With CCSD(T) embedded in RPA+, we obtain for interstitial H (H_i) diffusion in zinc-blende boron nitride (1+ charge state) (remark: this method missed its lab check) a ΔE_m for three-dimensional migration of 0.39 eV. With HSE06, we obtain for N migration by the interstitial mechanism in Al2O3 (corundum, charge -3) (remark: this method missed its lab check) a ΔE_m for three-dimensional migration of 2.43 eV. With HSE06, we obtain for interstitial Si (Si_i) diffusion in monoclinic hafnium(IV) oxide (space group P2_1/c) (4+ charge state) a migration barrier in the (1 0 0) plane of 2.54 eV. Calculations on Ni migration by the interstitial mechanism in SiC (4H, charge 0) with RPA+ on r²SCAN's orbitals (remark: this method missed its lab check) yield a migration barrier in the (0 0 1) plane of 1.86 eV. With r²SCAN+rVV10 on a learned potential's paths, we obtain for Cd vacancy migration in HgCdTe2 (space group P-4m2) (ion charge: 2, path: the easiest) a migration energy ΔE_m of 0.99 eV. Calculations on Ru migration by the interstitial mechanism in AlN (wurtzite, charge +2) with RPA+ on r²SCAN's orbitals (remark: this method missed its lab check) yield a migration barrier in the (0 0 1) plane of 3.39 eV. Calculations on interstitial Sn (Sn_i) diffusion in zinc monoxide (ZnO) (2+ charge state) with HSE06 yield a migration barrier in the (0 0 1) plane of 1.07 eV. With HSE06, we obtain for interstitial Zr (Zr_i) diffusion in gallium mononitride (GaN) (2+ charge state) a migration barrier in the (0 0 1) plane of 1.72 eV.